Computed values

V_O near the a-SiO2/a-InGaZnO4 interface, 3.3 Å into the amorphous InGaZnO4 from interface 1, total charge +2, reaction: H in the O vacancy + H on a nearby anion → the vacancy + H2 by r2SCAN + transition-state theory with a kT/h prefactor (remark: one path at one site in one model; not checked against measurements) -> log10 of the forward rate constant (s⁻¹) from the ZPE-corrected barrier at 125 °C -1.5, log10 of the forward rate constant (s⁻¹) from the ZPE-corrected barrier at 400 °C 4.6, common logarithm of the zero-point-corrected back-reaction rate in s⁻¹ at 125 °C 10.1, common logarithm of the zero-point-corrected back-reaction rate in s⁻¹ at 400 °C 11.5
a regular Al-O bond near the interface of amorphous Al2O3 on amorphous SiO2, 0.6 Å into the amorphous Al2O3 from interface 1, total charge 0, reaction: Al-O + H2 → Al-H + H-O by r2SCAN + transition-state theory with a kT/h prefactor (remark: one path at one site in one model; not checked against measurements) -> log10 of the forward rate constant (s⁻¹) from the ZPE-corrected barrier at 125 °C -12.7, log10 of the forward rate constant (s⁻¹) from the ZPE-corrected barrier at 400 °C -2.0, common logarithm of the zero-point-corrected back-reaction rate in s⁻¹ at 125 °C 5.7, common logarithm of the zero-point-corrected back-reaction rate in s⁻¹ at 400 °C 8.9
a Si dangling bond (backed by two Si and one O) near the interface of HfO2 on Si(001), 0.4 Å into the Si from interface 1, the upper (001) face of Si against HfO2, total charge 0, reaction: Si• + H2 → Si-H + H by RPBE + transition-state theory with a kT/h prefactor (remark: one path at one site in one model; the released atom ends up bonded, not free; the same calculation in HSE06 missed its lab check) -> log10 of the forward rate constant (s⁻¹) from the ZPE-corrected barrier at 125 °C 4.1, log10 of the forward rate constant (s⁻¹) from the ZPE-corrected barrier at 400 °C 7.9
an O vacancy near the interface of amorphous HfO2 on amorphous InGa3Zn2O8, 2.5 Å into the amorphous InGa3Zn2O8 from interface 1, total charge +1, reaction: H in the O vacancy → the vacancy + H on a nearby anion by HSE06 + transition-state theory with a kT/h prefactor (remark: one path at one site in one model; not checked against measurements) -> log10 of the forward rate constant (s⁻¹) from the ZPE-corrected barrier at 125 °C 3.9, log10 of the forward rate constant (s⁻¹) from the ZPE-corrected barrier at 400 °C 7.8, common logarithm of the zero-point-corrected back-reaction rate in s⁻¹ at 125 °C 4.9, common logarithm of the zero-point-corrected back-reaction rate in s⁻¹ at 400 °C 8.4
dangling bond of Si3≡C• type near the SiO2 interface with both polar faces of 4H-SiC (model 2), 0.8 Å into the 4H-SiC from interface 2, the C face, (000-1), of 4H-SiC against SiO2, total charge 0, reaction: C• + H2 → C-H + H by r2SCAN+rVV10 + transition-state theory with a kT/h prefactor (remark: one path at one site in one model; the same calculation in HSE06 missed its lab check) -> log10 of the forward rate constant (s⁻¹) from the ZPE-corrected barrier at 125 °C 8.8, log10 of the forward rate constant (s⁻¹) from the ZPE-corrected barrier at 400 °C 10.7, common logarithm of the zero-point-corrected back-reaction rate in s⁻¹ at 125 °C 9.4, common logarithm of the zero-point-corrected back-reaction rate in s⁻¹ at 400 °C 11.0
near-interface V_O, monoclinic HfO2(001) on amorphous SiO2, 6.0 Å into the amorphous SiO2 from interface 1, total charge 0, reaction: Si-Si + a free H atom → Si• + H-Si, or a bridge of H by RPBE + transition-state theory with a kT/h prefactor (remark: one path at one site in one model; not checked against measurements) -> log10 of the forward rate constant (s⁻¹) from the ZPE-corrected barrier at 125 °C 11.0, log10 of the forward rate constant (s⁻¹) from the ZPE-corrected barrier at 400 °C 12.0, common logarithm of the zero-point-corrected back-reaction rate in s⁻¹ at 125 °C 3.7, common logarithm of the zero-point-corrected back-reaction rate in s⁻¹ at 400 °C 7.7
regular O site near the interface between amorphous In3GaZn2O8 and amorphous Al2O3 on top of it, 1.1 Å into the amorphous In3GaZn2O8 from interface 1, total charge +1, reaction: O-H → H on another O, sought towards the channel's middle by HSE06 + transition-state theory with a kT/h prefactor (remark: one path at one site in one model; may include a change elsewhere in the stack; not checked against measurements) -> log10 of the forward rate constant (s⁻¹) from the ZPE-corrected barrier at 125 °C -9.1, log10 of the forward rate constant (s⁻¹) from the ZPE-corrected barrier at 400 °C 0.1, common logarithm of the zero-point-corrected back-reaction rate in s⁻¹ at 125 °C 8.0, common logarithm of the zero-point-corrected back-reaction rate in s⁻¹ at 400 °C 10.2
V_N near the a-Al2O3/a-Si3N4 interface, 0.3 Å into the amorphous Si3N4 from interface 1, total charge +2, reaction: H in the N vacancy → the vacancy + H on a nearby anion by r2SCAN + transition-state theory with a kT/h prefactor (remark: one path at one site in one model; not checked against measurements) -> log10 of the forward rate constant (s⁻¹) from the ZPE-corrected barrier at 125 °C -1.3, log10 of the forward rate constant (s⁻¹) from the ZPE-corrected barrier at 400 °C 4.7, common logarithm of the zero-point-corrected back-reaction rate in s⁻¹ at 125 °C -19.8, common logarithm of the zero-point-corrected back-reaction rate in s⁻¹ at 400 °C -6.2
V_N near the Si3N4/Si(001) interface, 3.7 Å into the amorphous Si3N4 from interface 1, total charge +1, reaction: the N vacancy + H2 → 2 H on its cations by HISS + transition-state theory with a kT/h prefactor (remark: one path at one site in one model; a route with other bond changes is lower; not checked against measurements) -> log10 of the forward rate constant (s⁻¹) from the ZPE-corrected barrier at 125 °C -8.7, log10 of the forward rate constant (s⁻¹) from the ZPE-corrected barrier at 400 °C 0.3, common logarithm of the zero-point-corrected back-reaction rate in s⁻¹ at 125 °C -22.7, common logarithm of the zero-point-corrected back-reaction rate in s⁻¹ at 400 °C -7.9
O vacancy near the amorphous SiO2/β-Ga2O3(-201) interface, 1.0 Å into the β-Ga2O3 from interface 1, total charge 0, reaction: the O vacancy + H2 → 2 H on its cations by r2SCAN+rVV10 + transition-state theory with a kT/h prefactor (remark: one path at one site in one model; not checked against measurements) -> log10 of the forward rate constant (s⁻¹) from the ZPE-corrected barrier at 125 °C -8.9, log10 of the forward rate constant (s⁻¹) from the ZPE-corrected barrier at 400 °C 0.3, common logarithm of the zero-point-corrected back-reaction rate in s⁻¹ at 125 °C -10.4, common logarithm of the zero-point-corrected back-reaction rate in s⁻¹ at 400 °C -0.7
a Si dangling bond (backed by two Si and one O) near the interface of HfO2/SiO2 on Si(001), 0.6 Å into the Si from interface 1, the upper (001) face of Si against SiO2, total charge 0, reaction: Si-F + H2O → Si-OH + HF by RPBE + transition-state theory with a kT/h prefactor (remark: one path at one site in one model; not checked against measurements) -> log10 of the forward rate constant (s⁻¹) from the ZPE-corrected barrier at 125 °C 0.4, log10 of the forward rate constant (s⁻¹) from the ZPE-corrected barrier at 400 °C 5.7, common logarithm of the zero-point-corrected back-reaction rate in s⁻¹ at 125 °C -23.4, common logarithm of the zero-point-corrected back-reaction rate in s⁻¹ at 400 °C -8.4
near-interface Si dangling bond with three O back-bonds at SiO2/Si-strained Si0.75Ge0.25(001), 3.6 Å into the amorphous SiO2 from interface 2, total charge 0, reaction: Si-H + H2O → Si-OH + H2 by r2SCAN+rVV10 + transition-state theory with a kT/h prefactor (remark: one path at one site in one model; not checked against measurements) -> log10 of the forward rate constant (s⁻¹) from the ZPE-corrected barrier at 125 °C -4.2, log10 of the forward rate constant (s⁻¹) from the ZPE-corrected barrier at 400 °C 3.0